Ag3Pd3GaO8 in C2/m, no. 12
functional: HSE
max abs(m) in Pd atomic spheres: 0.59 Bohr magnetons
max abs(m) in O atomic spheres: 0.15 Bohr magnetons

VI2Br in Amm2, no. 38
functional: HSE
max abs(m) in V atomic spheres: 1.84 Bohr magnetons

Mn2V3W(PO4)6 in P1, no. 1
functional: HSE
max abs(m) in Mn atomic spheres: 4.33 Bohr magnetons
max abs(m) in V atomic spheres: 1.53 Bohr magnetons
max abs(m) in W atomic spheres: 0.43 Bohr magnetons

RbLuCoO3 in Cmcm, no. 63
functional: HSE
max abs(m) in Co atomic spheres: 2.40 Bohr magnetons

BaSrNbO4 in I4mm
functional: HSE
max abs(m) in Nb atomic spheres: 0.27 Bohr magnetons

BaBiCoO4 in P-1, no. 2
functional: HSE
max abs(m) in Co atomic spheres: 2.80 Bohr magnetons
max abs(m) in O atomic spheres: 0.39 Bohr magnetons

LiMnP2O7 in C2, no. 5
functional: HSE
max abs(m) in Mn atomic spheres: 3.32 Bohr magnetons

TlTiF4 in C2/c, no. 15
functional: HSE
max abs(m) in Ti atomic spheres: 0.70 Bohr magnetons